Calculated properties

Compound, Space group, Case, Theory, Remark, Result
"AB-type thermal ALD of Rh on Rh(211) (A = [RhCl(PF3)2]2, B = H2)", -, "doses: 10 Pa for 2 s then 100 Pa for 10 s, with 5 s purges", a mean-field microkinetic model on RPBE//rev-vdW-DF2 (worse than guessing on published processes), "this model missed its lab check; every site acts as a step edge in the model; unlimited, CVD-like growth from an endless supply of gas", net Rh growth per cycle (400 °C) 24 atoms/nm²
reaction Ir(C2H4)2(acac)* → Ir(C2H4)(acac)* + C2H4* on Ir(111) precovered with 7.4 O per nm², -, "1.61 nm² cell, acac: acetylacetonate", harmonic transition-state theory on optB88-vdW//rev-vdW-DF2, "the same calculation in rev-vdW-DF2 missed its lab check on clean surfaces' barriers; may be too fast, as any rise to the separated fragments isn't counted", log10 of the forward rate constant in s⁻¹ (200 °C) 5.2; log10 of the forward rate constant in s⁻¹ (300 °C) 7.0; log10 of the forward rate constant in s⁻¹ (400 °C) 8.3
cubic TaC, Fm-3m, "V_Ta–P complex, P next to 3 C, including the vacancy's formation, P taken from P2 gas, removed Ta referred to the pure element", RPBE on rescaled r²SCAN geometries, not checked against measurements, solution energy (without zero-point energy) 3.73 eV; solution energy (with zero-point energy from r2SCAN) 3.77 eV
non-crystalline HfSiO4, -, "reaction Si-O + CH3OH → Si-OCH3 + H-O of one molecule with one Si-O bond, at one 1.66 Å bond picked as typical, with the attacked Si bonded to 4 O, and the leaving O to 1 Si and 2 Hf at angles of 100° and 101° to the bond", r²SCAN on r²SCAN+rVV10 geometries, not checked against measurements; a learned potential made the glass; other bonds change too; the search is unsure in glasses with a metal, energy of the molecule beside the bond before it reacts (relative to the free gas and the empty glass) -0.03 eV
clean h-La2O3(0001), -, "reaction LaCl3* + pyridine(g) → LaCl3(py)* (py = pyridine) at a top La atom (originally bonded to 6 O), 1.20 nm² cell", ωB97M-V//r²SCAN+rVV10, not checked against measurements; a state may be metastable, reaction energy of the ligand's uptake -0.48 eV
clean m-HfO2(001), -, "C atom (bonded to 2 H, C and Al; one of 2 alike) of intact adsorbed AlEt3, coverage 0.95 per nm²", r²SCAN ΔSCF on r²SCAN+rVV10 geometries, "its lab check passed, but had no case like this; the surface is metastable, as it has a lower form; at best metastable, as a reacted form is lower", "core-level C 1s binding energy (from the vacuum level of the adsorbate-free surface, calibrated to one measured line) 288.72 eV"
HfZrO4, Pc, "Al atom occupying a Hf lattice site complexed with a Si atom occupying a Hf lattice site, polar orthorhombic phase, Hf and Zr in alternate (001) planes, charge 0, spin 1/2, about C1 symmetry, nucleus: Zr with 7 O at 2.02 to 2.37 Å, 2.15 Å from the atom with the most spin", PBEsol on HSE06 geometries, "a lower, rearranged state exists; the isotropic part lacks core polarization", axial ⁹¹Zr hyperfine coupling b (A∥ = a + 2b) -0.69 MHz
CF dissociation (CF* → C* + F*) on Ru(0001) with atomic oxygen preadsorbed at 3.9 nm⁻², -, 1.02 nm² cell, rev-vdW-DF2, this method missed its lab check on clean surfaces' barriers, "activation barrier from the adsorbed reactant 1.15 eV; reverse activation barrier from the separately adsorbed products 1.26 eV; energy of the transition state less that on the clean surface, both relative to the gas 0.77 eV"
GaAs, -, "B atom occupying a Ga lattice site complexed with a Mg atom occupying a Ga lattice site, charge -1, atom: Mg with 4 As at 2.54 to 2.56 Å, part of the defect", r²SCAN ΔSCF, "such values missed their lab check, which had only other elements; one k-point can split like atoms by about 0.3 eV; the frozen core may make Mg's shifts 10 to 20% too large", core-level Mg 2p binding-energy shift (relative to Mg on Ga's site at charge -1) 0.07 eV; initial-state part of the Mg 2p shift (relative to Mg on Ga's site at charge -1) 0.07 eV; final-state (screening) part of the Mg 2p shift (relative to Mg on Ga's site at charge -1) 0.00 eV
"Si(SiH3)F2-H + H2SO5 reaction (aqueous Si-H oxidation, cluster model of Si)", -, "3 further explicit waters, etchant at 1 mol/L, its parts already together, multistep oxidation", ωB97M-V/SMD//B3LYP-D4, this method missed its lab check, "Gibbs energy barrier at 25 °C (largest rise from the reactants or any minimum reached first) 97.1 kJ/mol; log10 of the Eyring rate per bond in s⁻¹ (25 °C, 1 mol/L of preassociated etchant) -4.2"
cubic Mo, Im-3m, "random distribution of Ta on the Mo sublattice, 12.0 per 100 lattice sites", LDA on PBEsol geometries, -, density of states at the Fermi level 0.51 states/(eV atom)
hexagonal TaN, P-62m, "P(i) migration, at rest P takes a site of N and pushes that atom out, at the highest saddle for diffusion along [001], P next to 5 Ta and 5 N, host N displaced off the lattice sites", r2SCAN, -, Bader charge of P -1.24 e; Bader volume of P 15.6 Å³